Simulation summary

a-Si₃N₄ with an areal density of 4.3 per nm² for NH₂ and 4.3 per nm² for NH, reaction RuO4 → RuO4* (in which the surface's Si-N bond parts) at a full inhibitor layer of benzenethiol (bound by PhSH + NH2* → C6H5S* + NH3; 3.4 per nm²), less one molecule per cell,, 1.16 nm² periodic slab model / r2SCAN+rVV10 (remark: not checked against measurements; a higher saddle may lie on the way; from a constrained structure, not a true saddle; its edge-sharing tetrahedra may be unusually reactive; one patch of a glass that a learned potential made; the slab has a lower form) / apparent barrier (transition state vs. separated reactants): 2.05 eV / activation energy Ea referenced to the adsorbed state: 2.63 eV / inhibitor-induced shift in transition-state energy (inhibited minus uninhibited surface, each at its best site): 1.65 eV
substrate-free ZrO₂ film with a thickness of 5 cation layers, cut parallel to the (111) plane of the polar Pca21 crystal, P ∥ c, OH⁻(ads) on the P+ face and H⁺(ads) on the P− face, 1 of each per 46 Å² cell / r2SCAN+rVV10 (remark: not checked against measurements; sensitive to the arrangement of H; the k-mesh can miss a band edge) / ionisation energy of the positively polarised face: 6.52 eV / ionization energy of the negative polar surface: 6.14 eV / Eea (positively polarised face): 2.42 eV / EA of the negatively polarized surface: 2.03 eV / calculated band gap Eg (counting any surface states): 4.10 eV
amorphous WO₃, OH coverage 4.1 nm⁻² (native WOx model), reaction O-H* + Ru(tmm)(CO)3 → O-Ru(CO)3(tmm·H)* (Ru(tmm)(CO)3 = tricarbonyl(trimethylenemethane)ruthenium) at a full inhibitor layer of (dimethylamino)trimethylsilane (bound by SiMe3(NMe2) + H* → SiC3H9* + C2H7N; 2.7 per nm²), 1.46 nm² periodic slab model / rev-vdW-DF2//r2SCAN+rVV10 (remark: not checked against measurements; one patch of a glass that a learned potential made) / reaction energy before product desorption, relative to the separated reactants: 2.48 eV
gas-phase reaction Ir(EtCp)(chd) → Ir(CH3)(chd) + cyclo[C(CH2)CHCHCHCH], chd: 1,3-cyclohexadiene / rev-vdW-DF2//PBE0-D3(BJ) (remark: the same calculation in ωB97M-V missed its lab check on main-group barriers; the saddle lies below the separated products) / activation enthalpy of an individual reaction step at 298 K: 281.2 kJ mol⁻¹
a-InGaZnO (In:Ga:Zn = 2:3:1), In atom (neighbours O at 2.06, 2.10, 2.14, 2.33 and 2.54 Å; nearest metal Ga at 3.12 Å; 3.83 Å from the defect) at an O vacancy (charge +2; the missing O was bonded to 2 In, 1 Ga and 1 Zn; nearest metals Ga at 1.7 Å, Zn at 2.1 Å, In at 2.4 Å, In at 2.5 Å and In at 3.5 Å) / r²SCAN (remark: not checked against measurements; a learned potential made the glass; includes a lasting rearrangement of the glass; without the cell's charged background, about 0.2 eV higher per unit of positive charge; with the core hole its sign may differ) / initial-state contribution to the In 1s binding energy shift from the average over In atoms in the defect-free film: 1.00 eV / initial-state In 1s core-level shift (CLS) from the same atom's binding energy in the pristine structure: 1.03 eV
the gas-phase reaction CH3C(CH3)O → CH3C(CH2)O + H / a collision-limit estimate on PBE0-D3(BJ) with Lindemann falloff (remark: not checked against measurements) / log10 of the upper-bound rate coefficient in s⁻¹ (300 °C, 100 Pa N₂ buffer gas): -18.4
Sn-substituted HfO₂ with the tetragonal P42/nmc structure and an Sn cation fraction of 6.25%, epitaxially strained to the (001) plane of the polar phase at -2% biaxial strain, in its own lowest-energy orientation, single Hf₃₀Sn₂O₆₄ SQS / r2SCAN+rVV10 (remark: the tetragonal cell is distorted, and is tetragonal only on average) / effective CN of Sn: 5.8 / mean bond length at Sn sites: 2.047 angstrom / effective CN of Hf: 6.4 / mean bond length at Hf sites: 2.115 angstrom / effective CN of O: 3.2 / mean bond length at O sites: 2.112 angstrom
a-InGaZnO (In:Ga:Zn = 1:2:1), O atom (bonded to 1 In and 2 Zn; 2.78 Å from the defect) at an O vacancy holding one H (charge +1; as H on metal; the missing O was bonded to 1 Ga and 3 Zn; nearest metals Zn at 1.7 Å, Zn at 1.9 Å, Zn at 2.1 Å, Ga at 2.7 Å and In at 3.5 Å) / HSE06 on r2SCAN geometries (remark: such values missed their lab check; a learned potential made the glass) / ¹⁷O quadrupole coupling C_Q (eQV_zz/h): 4.92 MHz
two-atom system of uncharged Rh and I in free space, lowest state identified, negative values mean the iodine end is negative / scalar-relativistic r2SCAN / μ at 0.8 Å separation: 2.88 D / μ at 0.9 Å separation: 3.23 D / μ at 1 Å separation: 2.09 D / μ at 1.1 Å separation: 0.23 D / μ at 1.2 Å separation: -0.17 D / μ at 1.3 Å separation: 0.07 D
cleavage of the SiH–CF₃ bond in gas-phase SiH(CF₃) / ωB97M-V//ωB97X-D3(BJ) (remark: not checked against measurements) / bond dissociation energy D_0: 3.14 eV
niobium diboride [P6/mmm, no. 191], ruthenium diffusion by exchange with a vacancy, replacing niobium, with a niobium-site vacancy as its partner / RPBE on r2SCAN geometries (remark: the same calculation in r2SCAN missed its lab check; an upper bound; a lower path may be missing) / diffusion activation energy at constant vacancy concentration: 4.62 eV
gaseous RhFCl, name: chlorofluororhodium / r2SCAN-D4//ωB97X-D3(BJ) (remark: not checked against measurements) / ionization energy without geometry relaxation: 10.03 eV / vertical electron affinity EA_v: 2.78 eV / electron affinity (adiabatic): 2.90 eV / vertical detachment energy of the anion: 3.04 eV
wurtzite-type AlN with yttrium substituted on 16.7% of the cation sites, (0001) film, +3% biaxial strain, one Al₄₀Y₈N₄₈ SQS / GGA-PBEsol (remark: the same calculation in r2SCAN+rVV10 missed its lab check) / ε∞ perpendicular to c: 5.21 / ε∞ (E ∥ c): 5.38
two-atom system of uncharged Si and K in free space, lowest state found, referenced to the free atoms / scalar-relativistic LDA (remark: not checked against measurements) / pair interaction energy at an interatomic distance of 1.6 Å: 6.900 eV / pair interaction energy at an interatomic distance of 1.8 Å: 3.159 eV / pair interaction energy at an interatomic distance of 2 Å: 1.270 eV / pair interaction energy at an interatomic distance of 2.2 Å: -0.103 eV / pair interaction energy at an interatomic distance of 2.4 Å: -1.049 eV / pair interaction energy at an interatomic distance of 2.6 Å: -1.546 eV
CN adsorbed on the Co/Si-terminated CoSi(100) surface / optB88-vdW//rev-vdW-DF2 (remark: the same calculation in rev-vdW-DF2 missed its lab check) / formation energy (gas-phase references: CH₄, NH₃, H₂): 2.19 eV
aqueous conversion of [Si(C6H4O2)2(OH)]⁻ (trigonal bipyramidal, singlet, ligand bound by 4 phenolic O) to [Si(C6H4O2)(C6H5O2)(OH)2]⁻ (trigonal bipyramidal, singlet, ligand bound by 3 phenolic O, protonated at phenolic O), balanced by liquid water; ligand, in any protonation state: catecholate / r2SCAN-D4/SMD//B3LYP-D4 with no outer waters (remark: not checked against measurements) / standard Gibbs energy change (ΔG°, 25 °C): 25.5 kJ mol⁻¹